| compound | space group | system | theory | ¹³C Fermi contact term a [MHz] | ¹³C anisotropic hyperfine parameter b (A∥ = a + 2b) [MHz] | Voronoi spin population of the atom [electrons] |
|---|---|---|---|---|---|---|
| 4H-SiC | P63mc | interstitial Ta, 4H polytype, charge 0, spin 1/2, about C3v symmetry, nucleus: C with 4 Si at 1.79 to 2.00 Å and 1 Ta at 2.20 Å, 2.2 Å from the atom with the most spin, mean of 3 alike | PBEsol on HSE06 geometries | 4.03 | 4.28 | 0.065 |